rhombohedral Ti2O3(01-12)/orthorhombic Ag2O3(010)
functional: r2SCAN+rVV10
shortest interatomic distance across the interface: 1.64 angstrom
interfacial dipole shift: -3.17 eV

tetragonal AgInS2(110)/tetragonal InGaAs2(112) [zincblende (110)], lattice match 2
functional: hybrid DFT (HSE06)
remark: not checked against measurements
barrier height for holes going from AgInS2 to InGaAs2: -0.92 eV
barrier height for electrons going from InGaAs2 to AgInS2: -0.05 eV

PtSe2 on ZrNI
functional: r2SCAN+rVV10
binding energy per unit area: 14.51 meV/Å²
separation between the two sheets: 3.638 angstrom
dipole-induced potential step at the interface: 0.148 eV

hexagonal V2AlC(10-10)/cubic NbFeSb(110)
functional: r2SCAN+rVV10
shortest interatomic distance across the interface: 2.37 angstrom
interfacial dipole shift: 0.26 eV

Rh3Se8/β-Ga2O3(100) interface
functional: r2SCAN with HSE06 band edges
remark: this method failed its lab check
n-type barrier height: 1.01 eV
p-type barrier height: 3.17 eV

Al in Ag at 450 K
functional: DFT (r2SCAN)
grain boundary segregation free energy: -0.137 eV
minimum segregation energy: -0.236 eV
change in crystal volume due to one solute atom: -2.461 Å³

orthorhombic Sr3P4(010)/trigonal HfSe2(0001)
functional: r2SCAN+rVV10 with HSE06 band edges
barrier height for holes going from Sr3P4 to HfSe2: 0.28 eV
barrier height for electrons going from HfSe2 to Sr3P4: 0.78 eV

amorphous Y0.6Ga0.4O1.5/Ge insulator-semiconductor interface
functional: dielectric-dependent PBE0
remark: a learned potential made the glass; this method failed its lab check
calculated band-gap energy of the gate insulator: 5.482 eV

CuZn(110)–Pd2Si(10−11) interface
functional: r2SCAN+rVV10
ideal work of separation: 2.71 J m⁻²
work of adhesion (capped at twice the metal surface energy): 2.71 J m⁻²
contact angle (CA): 47 degrees
separation between the metal and substrate slabs: 1.64 angstrom

cubic GaP(110)/cubic TlCl(110)
functional: r2SCAN+rVV10
ideal work of separation: 0.66 J m⁻²
shortest interatomic distance across the interface: 2.43 angstrom
interfacial dipole shift: 1.17 eV

AlGaAs (43.75% Al)/AlGaAs (87.5% Al) heterostructure grown on GaAs(001)
functional: HSE06 + spin-orbit coupling
barrier height for electrons going from Al0.4375Ga0.5625As to Al0.875Ga0.125As: -0.209 eV
barrier height for holes going from Al0.4375Ga0.5625As to Al0.875Ga0.125As: 0.258 eV
calculated bandgap of Al0.4375Ga0.5625As: 1.916 eV
calculated bandgap of Al0.875Ga0.125As: 1.965 eV

tetragonal TbAsO4(100)/trigonal CaIr2P2(10-10)
functional: r2SCAN+rVV10
ideal work of separation: 1.12 J m⁻²
shortest interatomic distance across the interface: 2.34 angstrom
interfacial dipole shift: 0.41 eV

cubic RuAl(100)/rhombohedral Y6WO12(11-20)
functional: r2SCAN+rVV10
shortest interatomic distance across the interface: 2.00 angstrom
interfacial dipole shift: 2.93 eV

crystalline Hf3ZrN4/amorphous ZrO2 stack, with 4.5 O/nm² at the interface
functional: r2SCAN with HSE06 band edges
remark: a learned potential made the glass; doubtful
p-type barrier height: 4.024 eV

Im-3m Nb(110) on P63/mmc BaAgP(11-20)
functional: r2SCAN+rVV10 with HSE06 band edges
remark: this method failed a lab check: a barrier's change between two metals on one substrate
n-type barrier height: 0.13 eV
p-type barrier height: 0.60 eV

monoclinic HfZrO4(001)/cubic Mo(100)
functional: r2SCAN+rVV10
remark: this method missed its lab check
bulk static dielectric constant of the film material along the film normal: 19.9
bulk ε_∞ of the film material along the surface normal: 4.82

cubic Al(111)/cubic GaSb(110)
functional: r2SCAN+rVV10
shortest interatomic distance across the interface: 2.57 angstrom
interfacial dipole shift: -0.23 eV

Fm-3m Ni(110) on R-3m RbDyO2(10-14)
functional: r2SCAN+rVV10
shortest interatomic distance across the interface: 1.96 angstrom
interfacial dipole shift: 2.83 eV

rhombohedral RbLuSe2(10-14)/rhombohedral MgPdF6(11-20)
functional: r2SCAN+rVV10 with HSE06 band edges
barrier height for holes going from RbLuSe2 to MgPdF6: 3.41 eV
barrier height for electrons going from MgPdF6 to RbLuSe2: 1.83 eV

La0.5Bi0.5Al0.75Sc0.25O3/NaTa0.75Nb0.25O3 heterostructure grown on NaTa0.75Nb0.25O3(001)
functional: a dielectric-dependent hybrid + spin-orbit coupling
remark: this method failed a lab check: barrier for electrons
barrier height for electrons going from La0.5Bi0.5Al0.75Sc0.25O3 to NaTa0.75Nb0.25O3: -0.476 eV

CaSnO3/YLuO3 heterostructure grown on KTaO3(001)
functional: a dielectric-dependent hybrid + spin-orbit coupling
remark: this method failed a lab check: barrier for electrons
barrier height for electrons going from CaSnO3 to YLuO3: 2.899 eV

NbGa3/BP(110) interface
functional: r2SCAN with HSE06 band edges
remark: this method failed its lab check
n-type barrier height: 1.29 eV
p-type barrier height: 0.65 eV

ZrRuSi/GaN(000-1) interface
functional: DFT (r2SCAN)
interface energy per unit area: -0.30 J m⁻²

cubic CoS2(100)/monoclinic InGa3N4(010) [wurtzite (11-20)]
functional: r2SCAN+rVV10
shortest interatomic distance across the interface: 2.08 angstrom
interfacial dipole shift: 0.29 eV